Calculated properties

With PBEsol, we obtain for a neutral Sc monovacancy (V_{Sc}) (site 1 of 2) in Al2GaSc3N6 (P-3m1) (relative to the pure elements, supercell of 48 atoms) (remark: doubtful) a formation enthalpy of 8.85 eV. Calculations on a neutral La vacancy (next to 1 Cu and 1 O) in La4Cu2O (I4/mmm) (35-atom cell, from the pure elements) with BEEF-vdW (remark: doubtful: it includes the strain energy of another functional's geometry) yield a formation enthalpy of 1.63 eV. Calculations on a neutral Mo monovacancy (V_{Mo}) in MoNb2N3 (P-6m2) (relative to the pure elements, supercell of 48 atoms) with r2SCAN yield a formation enthalpy of -0.88 eV. Calculations on a neutral F monovacancy (V_{F}) (4-fold site) in Li2RbF3 (I4/mmm) (relative to the pure elements, supercell of 30 atoms) with revTPSS (remark: doubtful: it includes the strain energy of another functional's geometry) yield a formation enthalpy of 6.64 eV. Calculations on a neutral Mg-on-Rh antisite (Mg_{Rh}) in InRhZrMg (F-43m) (relative to the pure elements, supercell of 32 atoms) with r2SCAN+rVV10 (remark: doubtful: it includes the strain energy of another functional's geometry) yield a formation enthalpy of 3.58 eV. Calculations on a neutral Cl interstitial in FrIBrCl (R3m) (32-atom cell, from the pure elements) with HSE06 yield a formation enthalpy of 0.91 eV. With r2SCAN, we obtain for neutral O in an interstitial position (O_{i}) in FeSnMgF6 (C2) (relative to the pure elements, supercell of 27 atoms) a formation enthalpy of -1.98 eV. With PBEsol, we obtain for a neutral Co monovacancy (V_{Co}) in Ni2CoSb (P4/mmm) (relative to the pure elements, supercell of 32 atoms) a formation enthalpy of 0.45 eV. With LDA, we obtain for a neutral Te-on-S antisite (site 2 of 2) in Mo3S3SeTe2 (Cm) (36-atom cell, from the pure elements) (remark: doubtful: it includes the strain energy of another functional's geometry) a formation enthalpy of 1.64 eV. Calculations on a neutral Ga monovacancy (V_{Ga}) in GaRhMg (P31m) (relative to the pure elements, supercell of 27 atoms) with PET-OMAD-S (machine-learned potential) yield a formation enthalpy of 2.07 eV. With HSE06, we obtain for a neutral Fe vacancy in Sr3Fe2SnO9 (P-3) (45-atom cell, from the pure elements) (remark: doubtful: it includes the strain energy of another functional's geometry) a formation enthalpy of 9.20 eV. With SevenNet-0 (machine-learned potential), we obtain for a neutral Pd vacancy in PbPdO2 (Imma) (32-atom cell, from the pure elements) a formation enthalpy of 1.20 eV. With r2SCAN, we obtain for a neutral Y monovacancy (V_{Y}) (next to 4 Bi and 2 S) in Bi4Y5S (I4/m) (relative to the pure elements, supercell of 30 atoms) a formation enthalpy of 2.28 eV. Calculations on a neutral Ga-on-Pd antisite (Ga_{Pd}) (13-fold site) in ordered PdGa0.25Al0.75 (R3) (relative to the pure elements, supercell of 32 atoms) with r2SCAN-L (remark: doubtful: it includes the strain energy of another functional's geometry) yield a formation enthalpy of 1.56 eV. With PET-OMat-S (machine-learned potential), we obtain for a neutral In monovacancy (V_{In}) (site 2 of 2) in ordered In0.375Ga0.625P (Pmm2) (relative to the pure elements, supercell of 32 atoms) a formation enthalpy of 3.65 eV. With HSE06, we obtain for a neutral In monovacancy (V_{In}) in In2CuPd9 (P4/mmm) (relative to the pure elements, supercell of 24 atoms) (remark: doubtful: it includes the strain energy of another functional's geometry) a formation enthalpy of 3.77 eV. With r2SCAN+D3(BJ), we obtain for a neutral Nb-on-vanadium antisite (Nb_{V}) (site 1 of 4) in V8Nb3Zr (P3m1) (relative to the pure elements, supercell of 36 atoms) a formation enthalpy of 0.34 eV. Calculations on a neutral Sc vacancy (4-fold site) in Sc4SbS2 (P21/m) (28-atom cell, from the pure elements) with PET-OMat-S (machine-learned potential) yield a formation enthalpy of 1.58 eV. Calculations on a neutral Mg-on-Te antisite (Mg_{Te}) in Mg2TeO5 (C2/c) (relative to the pure elements, supercell of 48 atoms) with optB86b-vdW (remark: doubtful: it includes the strain energy of another functional's geometry) yield a formation enthalpy of 3.41 eV. With TM, we obtain for a neutral Sc monovacancy (V_{Sc}) in InSc2Mg (Pmmm) (relative to the pure elements, supercell of 32 atoms) (remark: doubtful: it includes the strain energy of another functional's geometry) a formation enthalpy of 2.02 eV. With r2SCAN, we obtain for a neutral Mn monovacancy (V_{Mn}) (6-fold site) in cubic Mn7CaO12 (relative to the pure elements, supercell of 40 atoms) (remark: not the ground state; doubtful) a formation enthalpy of 4.64 eV. Calculations on a neutral C vacancy (site 3 of 3) in Zr8C4O (P-4m2) (26-atom cell, from the pure elements) with optPBE-vdW (remark: doubtful: it includes the strain energy of another functional's geometry) yield a formation enthalpy of 2.54 eV. Calculations on a neutral Ti-on-W antisite (next to 12 Ti and 2 W) in TiW (Pmmn) (32-atom cell, Ti-rich) with r2SCAN+D3(BJ) (remark: doubtful: it includes the strain energy of another functional's geometry) yield a formation enthalpy of 0.34 eV. With PBEsol, we obtain for a neutral Sc monovacancy (V_{Sc}) in Sn2Pt2NbSc (Pmn21) (relative to the pure elements, supercell of 24 atoms) a formation enthalpy of 4.46 eV.